DFT results

## cubic ReO₃ (space group Pm3̄m, no. 221)
DFT (PBEsol) results
line resistivity at 8 nm linewidth and 300 K (square cross-section, spin-orbit effects included): 13.2 uOhm cm

## CaYCdTl (space group F-43m)
DFT (PBEsol) results
line resistivity at 8 nm linewidth and 300 K (square cross-section, spin-orbit effects included): 43.6 uOhm cm